Calculated properties

Compound & Symmetry & Case & Method & Result \\
\hline
L12 CrPt$_{3}$ & - & Pd at the Cr position, 25% Pd substitution & HSE06 & average DOS within approximately ±0.4 eV of the Fermi level 0.718 states/eV per atom; electron spin polarization in an energy window around E$_{F}$ 21.42 %; cell spin magnetic moment 13.23 μB; maximum local spin moment 3.412 μB \\
Sc4C2F3 & P-3m1 & - & LDA & average DOS within approximately ±0.2 eV of the Fermi level 0.332 states/eV per atom \\
YScGa & Pnma & (100) facet, film thickness 7.6 Å & PET-MAD-S 1.6 (machine-learned potential) & surface energy 1.43 J/m^2 \\
BaLaS$_{2}$F & P4/nmm & (100) facet, film thickness 6.3 Å & r²SCAN & EA 3.46 eV \\
Cd$_{3}$SeTe$_{2}$ & Cc & (010) facet, film thickness 13.5 Å & PBEsol & computed electronic band gap 1.11 eV \\
FeCo$_{5}$Al$_{4}$ & P4/mmm & - & PBEsol & E$_{form}$ -0.49 eV atom⁻¹ \\
La$_{4}$RuCu$_{2}$Au & Pmm2 & - & r²SCAN & v$_{t}$ (polycrystal) 1.449 km/s; Debye temperature from elastic wave velocities 165.2 K \\
La$_{5}$GaTe$_{8}$ & I-4 & Sr at the La position (site 2 of 2), 1/10 substitution & MACE-MPA-0 (machine-learned potential) & ΔE$_{sub}$ 0.44 eV \\
WMo$_{2}$Ge$_{3}$Si$_{3}$ & Cm & neutral vacancy on the Ge sublattice (next to 3 Mo, 5 Si and 2 W), simulation box of 27 atoms & r²SCAN & average DOS within approximately ±0.4 eV of the Fermi level 0.369 states/eV per atom \\
Y2Pd6Si & R-3m & - & PBEsol+DMFT & largest local d moment surviving at long times in the paramagnet 0.000 μB; maximum instantaneous local moment of a d shell 0.699 μB; quasiparticle mass renormalisation 1.013 \\
Ba$_{2}$VS$_{4}$ & I4/mmm & (100) facet, film thickness 11.5 Å & r²SCAN & average DOS within approximately ±0.2 eV of the Fermi level 0.322 states/eV per atom; electron spin polarization in an energy window around E$_{F}$ 95.86 %; maximum local spin moment 1.558 μB \\
PtAu$_{4}$ & I4/m & neutral Pt self-interstitial, simulation box of 30 atoms & r²SCAN & maximum host-atom displacement 1.184 Å \\